Relaxed structures from a DFT study of these cases:
- the reaction CoCl2* + pyridine(g) → CoCl2(py)* (py = pyridine) at a top Co atom (originally bonded to 5 O) on bare CoO(100)
- the reaction CoCl2(py)* + 2 H* (on O) → Co vacancy holding 2 H + CoCl2(py)(g) (py = pyridine) at a top Co atom (originally bonded to 5 O) on bare CoO(100)
- the reaction Co* + 2 HCl(g) + pyridine(g) → Co vacancy holding 2 H + CoCl2(py)(g) (py = pyridine) at a top Co atom (originally bonded to 5 O) on bare CoO(100)
- the etch reaction CoO(s) + 2 HCl(g) + pyridine(g) → CoCl2(py)(g) + H2O(g) (py = pyridine) of bulk CoO (Fm-3m)
- a top Co atom (originally bonded to 5 O) carrying 2 Cl (the surface has 2 H on its O atoms) on bare CoO(100)
- a top Co atom (originally bonded to 5 O) carrying 2 Cl and 1 py (the surface has 2 H on its O atoms; py = pyridine) on bare CoO(100)

They can include metastable forms and reference structures, such as a clean host or a free molecule. Learned potentials proposed many of the starting structures, and made any amorphous part.

A slab (C5Cl2Co64H7NO64), relaxed in r2SCAN+rVV10 with the first 32 atoms held:
143
Lattice="11.9444 0 0 2.9861 11.9028 0 0 0 25" pbc="T T F"
Co 1.493 1.45 6.023
Co 4.479 1.45 6.024
Co 7.465 1.45 6.023
Co 10.451 1.45 6.024
O 2.986 2.96 6
O 5.972 2.96 6
O 8.958 2.96 6
O 11.944 2.96 6
Co 1.493 4.425 6.023
Co 4.479 4.425 6.024
Co 7.465 4.425 6.024
Co 10.452 4.425 6.024
O 2.986 5.935 6
O 5.972 5.935 6
O 8.958 5.935 6
O 11.944 5.935 6
Co 4.479 7.401 6.023
Co 7.465 7.401 6.024
Co 10.451 7.401 6.024
Co 13.438 7.401 6.024
O 2.986 8.911 6
O 5.972 8.911 6
O 8.958 8.911 6
O 11.944 8.911 6
Co 4.479 10.377 6.023
Co 7.465 10.377 6.024
Co 10.451 10.377 6.023
Co 13.438 10.377 6.024
O 2.986 11.887 6
O 5.972 11.887 6
O 8.958 11.887 6
O 11.944 11.887 6
Co 2.987 0.027 8.087
Co 5.982 0.026 8.087
Co 8.962 0.02 8.094
Co 11.942 0.027 8.091
O 1.495 1.52 8.117
O 4.482 1.518 8.12
O 7.461 1.525 8.115
O 10.444 1.513 8.108
Co 2.989 3.011 8.105
Co 5.956 3.007 8.112
Co 8.951 3.002 8.093
Co 11.946 3.003 8.098
O 1.486 4.482 8.142
O 4.487 4.494 8.119
O 7.443 4.498 8.129
O 10.447 4.487 8.112
Co 2.991 5.974 8.098
Co 5.944 5.977 8.127
Co 8.954 5.973 8.088
Co 11.957 5.973 8.104
O 7.449 7.449 8.121
O 4.483 7.477 8.138
O 10.458 7.458 8.116
O 13.444 7.48 8.117
Co 2.992 8.936 8.126
Co 5.96 8.945 8.091
Co 8.967 8.941 8.087
Co 11.96 8.938 8.11
O 4.465 10.439 8.118
O 7.47 10.435 8.099
O 10.47 10.434 8.109
O 13.452 10.43 8.129
O 2.995 5.997 10.138
O 2.997 0.031 10.168
O 6.006 0.029 10.177
O 8.951 0.024 10.196
O 11.937 0.032 10.189
Co 1.499 1.524 10.214
Co 4.485 1.522 10.232
Co 7.456 1.525 10.213
Co 10.445 1.51 10.205
O 3.013 3.021 10.228
O 5.929 3.035 10.249
O 8.948 2.982 10.199
O 11.929 2.992 10.193
Co 7.438 4.485 10.219
Co 10.439 4.488 10.2
O 8.947 5.956 10.179
O 11.945 6.002 10.208
Co 7.461 7.469 10.193
Co 10.468 7.466 10.224
O 5.969 8.947 10.172
O 11.99 8.931 10.236
O 8.989 8.951 10.169
Co 10.471 10.437 10.206
Co 13.445 10.437 10.225
Co 4.48 10.453 10.199
Co 7.494 10.453 10.167
Co 1.524 4.548 10.29
Co 4.418 4.539 10.303
O 5.919 5.982 10.331
Co 4.461 7.438 10.318
Co 13.486 7.424 10.274
O 2.999 8.927 10.322
Co 6.074 9.122 12.206
O 7.535 10.466 12.234
Co 3.016 0.086 12.269
Co 5.993 0.065 12.281
Co 8.97 0.085 12.295
Co 11.937 0.093 12.288
O 4.51 1.444 12.304
O 1.495 1.49 12.329
O 7.483 1.535 12.346
O 10.429 1.545 12.338
Co 2.79 3.017 12.304
Co 6.034 2.962 12.344
Co 11.842 2.99 12.277
Co 8.933 3.056 12.297
O 1.29 4.354 12.337
O 7.454 4.494 12.297
O 10.356 4.529 12.324
Co 11.898 5.857 12.312
Co 8.967 6.041 12.251
O 7.548 7.518 12.254
O 10.423 7.509 12.31
Co 8.993 9.001 12.286
Co 11.876 9.057 12.321
O 10.46 10.494 12.333
O 13.43 10.509 12.301
O 4.517 10.561 12.267
Co 6.145 6.067 12.423
O 13.178 7.472 12.428
O 4.686 7.683 12.427
Co 3.028 9.142 12.385
O 4.423 4.199 12.509
H 13.76 7.293 13.181
H 4.307 4.782 13.274
Co 4.867 7.882 14.309
Cl 5.721 5.854 14.841
Cl 2.847 8.749 14.825
N 6.258 9.223 14.927
H 7.749 7.799 14.969
H 4.891 10.766 14.951
C 7.548 8.858 15.068
C 5.942 10.526 15.06
C 8.556 9.777 15.307
C 6.897 11.501 15.296
H 3.608 0.635 15.378
H 9.579 9.435 15.404
C 8.23 11.125 15.407
H 9 11.868 15.578

A slab (C5Cl2Co64H7NO64), relaxed in r2SCAN+rVV10 with the first 32 atoms held:
143
Lattice="11.9444 0 0 2.9861 11.9028 0 0 0 25" pbc="T T F"
Co 1.493 1.45 6.023
Co 4.479 1.45 6.024
Co 7.465 1.45 6.023
Co 10.451 1.45 6.024
O 2.986 2.96 6
O 5.972 2.96 6
O 8.958 2.96 6
O 11.944 2.96 6
Co 1.493 4.425 6.023
Co 4.479 4.425 6.024
Co 7.465 4.425 6.024
Co 10.452 4.425 6.024
O 2.986 5.935 6
O 5.972 5.935 6
O 8.958 5.935 6
O 11.944 5.935 6
Co 4.479 7.401 6.023
Co 7.465 7.401 6.024
Co 10.451 7.401 6.024
Co 13.438 7.401 6.024
O 2.986 8.911 6
O 5.972 8.911 6
O 8.958 8.911 6
O 11.944 8.911 6
Co 4.479 10.377 6.023
Co 7.465 10.377 6.024
Co 10.451 10.377 6.023
Co 13.438 10.377 6.024
O 2.986 11.887 6
O 5.972 11.887 6
O 8.958 11.887 6
O 11.944 11.887 6
Co 0.008 0.022 8.103
Co 2.98 0.025 8.108
Co 5.965 0.028 8.099
Co 8.965 0.017 8.096
O 1.506 1.518 8.133
O 4.47 1.521 8.138
O 7.457 1.512 8.115
O 10.456 1.507 8.112
Co 2.988 3.005 8.12
Co 5.963 3.003 8.11
Co 8.955 2.991 8.087
Co 11.951 2.997 8.099
O 1.5 4.474 8.128
O 4.477 4.472 8.126
O 7.457 4.486 8.117
O 10.448 4.482 8.101
Co 2.993 5.979 8.092
Co 5.958 5.975 8.102
Co 8.952 5.971 8.086
Co 11.956 5.974 8.077
O 4.48 7.484 8.119
O 7.456 7.468 8.113
O 10.448 7.465 8.097
O 13.447 7.482 8.12
Co 2.994 8.944 8.13
Co 5.962 8.947 8.113
Co 11.956 8.948 8.095
Co 8.953 8.958 8.08
O 4.475 10.439 8.14
O 7.454 10.448 8.117
O 10.451 10.447 8.108
O 13.458 10.437 8.127
O 3.013 5.995 10.135
O 11.931 5.978 10.145
O 2.985 0.036 10.226
O 5.966 0.046 10.212
O 8.951 0.02 10.197
O 11.943 0.02 10.212
Co 1.492 1.532 10.241
Co 7.456 1.513 10.211
Co 10.455 1.503 10.212
O 5.966 3.045 10.235
O 8.949 2.965 10.185
O 11.946 3.001 10.196
Co 1.537 4.534 10.246
Co 7.471 4.487 10.215
Co 10.448 4.476 10.182
O 5.964 5.992 10.208
O 8.957 5.968 10.169
Co 7.488 7.486 10.199
Co 10.436 7.488 10.166
O 5.971 8.941 10.235
O 8.957 8.988 10.171
O 11.951 8.952 10.177
Co 10.457 10.45 10.208
Co 13.445 10.427 10.233
Co 7.46 10.461 10.215
Co 4.469 1.546 10.251
O 2.997 3.027 10.333
Co 4.44 4.542 10.272
Co 4.455 7.438 10.29
Co 13.477 7.431 10.257
O 3.012 8.938 10.339
Co 4.475 10.435 10.257
Co 11.829 6.025 12.145
Co 6.278 6.016 12.246
O 10.437 7.503 12.242
Co 2.957 0.088 12.321
Co 5.96 0.063 12.312
Co 8.96 0.076 12.3
Co 11.93 0.073 12.314
O 1.442 1.524 12.346
O 7.471 1.497 12.346
O 10.439 1.556 12.332
Co 6.048 2.901 12.328
Co 9.005 3.04 12.277
Co 11.9 3.041 12.308
O 1.323 4.516 12.286
O 7.596 4.485 12.313
O 10.43 4.523 12.274
Co 9.005 6.024 12.313
O 7.603 7.528 12.296
O 13.276 7.521 12.29
Co 8.991 9.016 12.272
Co 11.914 9.028 12.284
Co 6.055 9.121 12.325
O 4.467 10.494 12.347
O 7.49 10.501 12.335
O 10.444 10.465 12.32
O 13.401 10.514 12.324
O 4.456 1.526 12.363
Co 2.894 2.97 12.45
O 4.86 4.514 12.374
O 4.869 7.513 12.427
Co 2.912 9.044 12.448
H 4.332 4.655 13.184
H 4.351 7.386 13.246
Co 1.875 6.022 13.534
Cl 3.004 4.076 14.634
Cl 2.973 7.947 14.652
N 12.192 5.968 14.824
H 12.185 3.911 14.893
H 12.079 8.021 14.912
C 11.611 4.798 15.143
C 11.553 7.103 15.155
C 10.37 4.721 15.749
C 10.308 7.111 15.76
H 9.942 3.752 15.973
C 9.695 5.898 16.048
H 9.83 8.054 15.991
H 8.713 5.871 16.505
